Formula & Symmetry & Case & Method & Remark & Calculated band gap [eV] \\
\hline
TiCs2F4Cl2 & C2/m & (001) biaxial strain, ε = +0.8% & DSH & - & 8.1 \\
GaInMo2O6 & Pm & - & HSE & doubtful & 0.8 \\
BeGeAs2 & I-42d & - & GGA-PBEsol & - & 0.5 \\
MoV6 & R-3 & (0001) biaxial strain, ε = +3% & HSE & - & 0.0 \\